Within DFT-PBEsol, barium hydride chloride [P4/nmm, #129] is found to have a hole effective mass mh* harmonically averaged over directions of 1.208 mₑ, a GH of 19.01 GPa, an isotropic Young's modulus in the Voigt–Reuss–Hill (VRH) scheme of 48.78 GPa, an elastic tensor component C11 of 69.15 GPa, an elastic tensor component C12 of 22.85 GPa and an elastic tensor component C13 of 27.46 GPa.
A neutral P-on-V antisite in CrVO4-type PVO4 [Cmcm] (36-atom cell) was studied in HSEsol (remark: not the ground state), where its calculated widest DOS gap near the Fermi level EF equals 2.693 eV, its calculated energy of the lowest unoccupied state relative to the highest occupied state equals 2.693 eV, its total magnetic moment per cell equals 10 Bohr magnetons and its largest local magnetic moment (spin contribution) equals 1.660 Bohr magnetons.
Cl₆CsMnV [P312, #149] was studied in DFT-PBEsol, where its magnetic moment per atom equals 0.8 μB/atom.
Within MACE-MPA-0 (machine-learned potential), CuHg₂InSe₄ [Cm, #8] is found to have a formation energy of -0.3 eV per atom.
A neutral S vacancy (next to 1 Nb and 2 Zr) in Zr3NbS8 [R-3m] (24-atom cell, from the pure elements) was studied in rVV10 (remark: doubtful: the cell, or its vacuum, may be too small for this result), where its E_f equals 3.4 eV.
Within DFT-r2SCAN, Ag₃Au₃Ga(0001) [P6₃/m, #176] (11.8 Å thick film) is found to have a workfunction of 4.8 eV.
Nb₄TaTi₄ [Fmm2, #42] was studied in DFT-HSE06, where its atomic volume equals 18 Å3/atom.
Na2InGaS4 [I-4] was studied in SevenNet-0 (machine-learned potential) (remark: doubtful: it relaxed to a cell whose proportions differ from the given one's by over 8%), where its atomic volume equals 25 Å3/atom.
TeZr₃(110) [P4/mmm, #123] (7.8 Å thick film) was studied in HISS, where its calculated bandgap equals 0.0 eV.
Within DFT-r2SCAN, Ga incorporated on the Al sublattice in Ag₇Al [Fm3̄m, #225] (1 out of 4) (remark: doubtful) is found to have a DOS near EF (about ±0.4 eV) of 0.231 states/eV per atom.
FeNi₆(101̄1) [R3̄, #148] (8.2 Å thick film) was studied in r2SCAN+rVV10, where its surface energy per unit area equals 3.0 J/m².
Ba2CaAlGaP4 [Cm] was studied in DFT-HSE06, where its formation energy equals -1.0 eV per atom.
As₃LaSb₃Y₅ [Cm, #8] was studied in DFT-HSE06, where its DOS near EF (about ±0.4 eV) equals 0.089 states/eV per atom.
Mn incorporated on the Sn sublattice (site 2 of 2) in iron distannide [Fmmm, #69] (1 out of 24) was studied in DFT-PBEsol, where its ΔE_sub equals 1.1 eV.
Ir₅Nb₄V [P4/mmm, #123] was studied in DFT (LDA) (remark: doubtful: it includes the strain energy of another functional's geometry), where its formation energy equals -0.5 eV per atom.
Within DFT-r2SCAN, the (11-20) surface of LaYNi4Sn2 [P-6m2] (4.3 Å film) is found to have a DOS near EF (about ±0.2 eV) of 0.567 states/eV per atom.
Within PET-OMat-S (machine-learned potential), FeGe₂In₃Sc₃(101̄0) [P6̄2m, #189] (6.1 Å thick film) is found to have a surface energy per unit area of 1.0 J/m².
AgCo₂Sb₄ [C2/m, #12] was studied in DFT (LDA), where its DOS near EF (about ±0.4 eV) equals 0.530 states/eV per atom.
ZrV9Mo2Si4 [P1] (far pair) was studied in DFT-HSE06 (remark: doubtful: it includes the strain energy of another functional's geometry), where its E_int of the pair (< 0 for attraction) equals -0.518 eV.
The neutral B interstitial in GeLa₂Rh [Amm2, #38] (supercell size: 24 atoms) was studied in DFT-PBEsol, where its DOS near EF (about ±0.4 eV) equals 0.758 states/eV per atom.
Within SOGGA, the (110) surface of Sc5Sb4S [I4/mmm] (11.4 Å film) (remark: doubtful: it includes the strain energy of another functional's geometry) is found to have a surface energy per unit area of 0.6 J/m².
Within MS2, ordered Fe₃Si₀.₂₅Ge₀.₇₅ [Pm3̄m, #221] (remark: doubtful: the cells may be in different spin or electronic states, so their differences needn't come from the stated change) is found to have an atomic volume of 11 Å3/atom.
Within HISS, a (101) slab of Ag₂InSr₂ (slab thickness of about 9 Å, indexed in the ordered cell, Sr atoms nearest the surface replaced with Ca) is found to have a calculated bandgap of 0.0 eV.
Ga₂N₂OSZn₂ [Pm, #6] was studied in vdW-DF-cx, where its atomic volume equals 14 Å3/atom.
Within r2SCAN0, S incorporated on the Cl sublattice in AgCl₂Li [P4̄m2, #115] (1 out of 16) (remark: doubtful) is found to have a calculated widest DOS gap near the Fermi level EF of 2.721 eV.
Within CHGNet 0.3.0 (machine-learned potential), rubidium calcium chloride(100) [I4/mcm, #140] (11.0 Å thick film) is found to have a surface energy per unit area of 0.2 J/m².
Within DFT-HSE06, BiGePt₂(100) [Pbcm, #57] (7.8 Å thick film) (remark: doubtful: it includes the strain energy of another functional's geometry) is found to have a surface energy per unit area of 0.5 J/m².
The neutral Ga vacancy (12-fold site) in CaGa₁₁Pd [P1̄, #2] (26-atom host supercell, chemical potentials taken from the elemental phases) was studied in r2SCAN+SOC (remark: doubtful: it includes the strain energy of another functional's geometry), where its E_f equals -0.2 eV.
Within DFT-r2SCAN, Ag8Au2Sn2BiSb3 [Fmm2] is found to have a DOS near EF (about ±0.4 eV) of 0.334 states/eV per atom and a ΔH_mix relative to Ag₄AuSnSb₂ (P4̄m2) and Ag₄AuSnBi₂ (P4̄m2) of 0.330 meV/atom.
Within DFT-PBEsol, Cu₄MnTe₄(001) [I4̄2m, #121] (11.8 Å thick film) is found to have an average nearest-neighbor distance ⟨dNN⟩ of 2.497 Å, a film thickness measured between the outermost atomic centers of 10.91 Å and a minimum interatomic distance of 2.432 Å.
K3RbAuBr2Cl [Pm] was studied in DFT-HSE06, where its calculated bandgap equals 3.8 eV.
The (0001) surface of Al4HfZr2C6 [R-3m] (16.3 Å film) was studied in DFT-r2SCAN, where its surface energy per unit area equals 1.2 J/m².